First-principles data

[transition-state theory on rev-vdW-DF2//r2SCAN+rVV10 (no better than guessing on published processes)] bare W(110) surface relative to amorphous SiO2 with 4.1 OH nm⁻², initial uptake of HfCl4 with no inhibitor, precursor at 10 Pa (remark: this method missed its lab check on sticking probabilities; first steps on ideal surfaces, not a film's selectivity; one patch of a glass that a learned potential made; the slab has a lower form; this approach missed its lab check on selectivity; uptake on W(110) may be too high): log10 of the uptake rate on W(110) over that on SiO2 (150 °C) = 0.1, log10 of the uptake rate on W(110) over that on SiO2 (250 °C) = 0.4, log10 of the uptake rate on W(110) over that on SiO2 (350 °C) = 1.0